Calculated properties

| formula | system | functional | remark | ¹⁷O C_Q [MHz] |
|---|---|---|---|---|
| amorphous In-Zn oxide (In:Zn = 1:5) | O atom (bonded to 2 In and 2 Zn at 1.97 to 2.33 Å), defect-free, quenched sample 6 | r2SCAN with semicore states | such values missed their lab check; a learned potential made the glass | 1.69 |
| amorphous Ga-Zn-O with Ga:Zn = 1:5 | O atom (bonded to 3 Ga at 1.86 to 1.92 Å), defect-free, quenched sample 3 | LAK on r2SCAN geometries | such values missed their lab check; a learned potential made the glass | 5.85 |